DFT results

the reaction RhCl(CO)2* + H* → Rh(CO)2* + HCl* on Al/Rh-terminated RhAl(110); r2SCAN+rVV10//rev-vdW-DF2 (remark: the same calculation in rev-vdW-DF2 missed its lab check; only an estimate, as no saddle converged); Ea relative to separately adsorbed reactants 1.88 eV
interstitial O near the interface of amorphous Al2O3 on amorphous InGaZn4O7, 7.0 Å into the amorphous InGaZn4O7 from interface 2, bonded to 1 In + 3 Zn at charge +2, bonded to 1 Ga + 2 In + 1 Zn at charge -2; r²SCAN (remark: one site in one model; the glass itself may hold the carrier; the defect moves or rebonds away from this site; the same calculation in HSE06 missed its lab check); Et − Ev (+1/0), a-InGaZn4O7 0.13 eV
elementary step CH3N(CH2)CH2CN(CH3)CH3* + * → CH3N(CH)CH2CN(CH3)CH3* + H* on Ni(111); optB88-vdW//rev-vdW-DF2 (remark: not checked against measurements); energy of reaction with all species adsorbed separately 0.15 eV
clean TiN(100) vs. amorphous Si3N4 (4.3 NH2/nm², 4.3 NH/nm²), initial uptake of (1-ethyl-1,4-cyclohexadiene)(ethylbenzene)ruthenium after the inhibitor pyridine (100 Pa; a full layer wherever it stays), precursor at 10 Pa; transition-state theory on rev-vdW-DF2//r2SCAN+rVV10 (no better than guessing on published processes) (remark: this method missed its lab check on sticking probabilities; first steps on ideal surfaces, not a film's selectivity; one patch of a glass that a learned potential made; the limits are for a further step that takes 1 s or no time; the slab has a lower form; this approach missed its lab check on selectivity; uptake on Si3N4 is rough; uptake on TiN(100) may be too low); lower bound on log10 of the TiN(100):Si3N4 uptake-rate ratio at 150 °C -57.9; lower bound on log10 of the TiN(100):Si3N4 uptake-rate ratio at 250 °C -46.5; lower bound on log10 of the TiN(100):Si3N4 uptake-rate ratio at 350 °C -38.9; upper limit of log10 of the uptake rate on TiN(100) over that on Si3N4 at 150 °C -51.8; upper limit of log10 of the uptake rate on TiN(100) over that on Si3N4 at 250 °C -42.3; upper limit of log10 of the uptake rate on TiN(100) over that on Si3N4 at 350 °C -35.9
5-fold site on the GaF3(01-12) surface, reaction Ga* + 3 F* + SiI4(g) → Ga vacancy + GaF2I(g) + SiFI3(g) at a top Ga atom (originally bonded to 5 F), 2.01 nm² cell; RPBE//r2SCAN+rVV10 (remark: r2SCAN+rVV10 missed its lab check on which materials etch); overall reaction energy per atom removed 1.16 eV
amorphous 4:1:1 indium-gallium-zinc oxide, O atom (bonded to 2 In and 1 Ga; 1.52 Å from the defect) at interstitial H (charge -1; as a hydroxyl; nearest metals In at 2.6 Å, In at 2.6 Å, Zn at 2.7 Å, In at 2.8 Å and In at 2.8 Å); HSE06 on r2SCAN geometries (remark: such values missed their lab check; a learned potential made the glass; metals trap two of the electrons, and in HSE06 such forms are almost never as stable as charge +1); ¹⁷O C_Q 3.78 MHz
anatase TiO2 (space group I41/amd, No. 141), substitutional germanium on the titanium site (GeTi), charge +1, spin 1/2, about Cs symmetry, nucleus: O with 3 Ti at 1.92 to 2.00 Å, 2.72 Å from the atom with the most spin, mean of 2 alike; HSE06; spin-up minus spin-down p occupation in the atom's PAW sphere 0.034 electrons
Cl at a Σ = 19 (116)[1-10] symmetric tilt GB in body-centred cubic Mo, most stable interstitial site, one solute atom per 0.61 nm²; r²SCAN (remark: this method missed its lab check); segregation energy relative to a substitutional site in bulk Mo (negative = favorable segregation) -3.20 eV